Simulation summary

ordered WGe$_{0.5}$Si$_{1.5}$ (space group Amm2, #38), (0 1 0) surface plane, 6.9 Å thick layer by DFT (r2SCAN) => density of states within about 0.2 eV of the Fermi level 0.574 states/eV per atom
Bi$_{3}$V$_{3}$N$_{8}$ (space group Pm, #6), neutral vacant Bi site (site 3 of 3), 28 atoms per supercell by DFT (LDA) (remark: doubtful: the moment doesn't fit the electron count, so bands are partly filled on this k-mesh) => net spin moment of the cell 2.301 μB, largest spin moment on one atom 0.700 μB
tellurium (space group Pm$\bar{3}$m, #221), (0 0 1) surface plane, 16.0 Å thick layer by PET-OMAD-S (machine-learned potential) => surface energy 0.16 J/m2
ordered Mg$_{0.5}$Hg$_{0.5}$Se$_{0.5}$Te$_{0.5}$ (space group P3m1, #156), (11$\bar{2}$0) surface plane, 8.9 Å thick layer by HSEsol => ionization energy 6.28 eV